Calculated properties

[PBE] ZrNbC2 [#187]: lowest zone-centre optic mode frequency (negative when imaginary) = 89.31 cm-1